Crystal & System & Theory & Remark & Result \\
\hline
isolated neutral Re–Tl diatomic system & pair energy minus the sum of the isolated-atom energies, lowest state found & scalar-relativistic CCSD(T) & not checked against measurements; lacks spin-orbit coupling, which matters here; less sure, as one determinant describes the pair poorly & interatomic potential at 2.2 Å 1.739 eV; interatomic potential at 2.6 Å -0.538 eV \\
an isolated pair of neutral Ta and Hg atoms & lowest electronic state found, relative to the separate atoms & scalar-relativistic ωB97M-V & not checked against measurements & interatomic potential at 1 Å 321.4 eV; interatomic potential at 1.1 Å 202.5 eV \\